Simulation summary

transition-state theory on r2SCAN+rVV10 (no better than guessing on published processes) predicts that the initial uptake of bis(2,4-dimethylpentadienyl)ruthenium after the inhibitor acetylacetone (enol) (100 Pa; a full layer wherever it stays) on clean ruthenium (0001) versus OH-terminated amorphous SiO2 (4.1 OH/nm²) (precursor pressure of 10 Pa) (remark: this method missed its lab check on sticking probabilities; first steps on ideal surfaces, not a film's selectivity; one patch of a glass that a learned potential made; the slab has a lower form; this approach missed its lab check on selectivity; uptake on Ru(0001) may be too high; uptake on SiO2 is rough) has a log10 of the uptake rate ratio of Ru(0001) to SiO2 at 150 °C of -1.0, a log10 of the uptake rate ratio of Ru(0001) to SiO2 at 250 °C of -2.0 and a log10 of the uptake rate ratio of Ru(0001) to SiO2 at 350 °C of -2.0.